Calculated properties

[r2SCAN+rVV10 on r2SCAN geometries] Si(100)-(2×1) surface with all dimers doubly occupied by Br (one per dimer atom), one impact of a neutral 25 eV Ar atom, incident along the normal, aimed at a point 0.1 Å from the middle of the widest gap between the top atoms, on a line that passes 1.90 Å from Si 1.2 Å below the top and 0.15 Å from Si 2.5 Å below the top, slab at 0 K (remark: not checked against measurements; the slab is thin for this impact; not converged with the k-mesh; one trajectory, not a mean): lasting energy change of the relaxed slab holding the Ar and whatever left it, at rest, relative to the untouched slab and the free projectile = 11.11 eV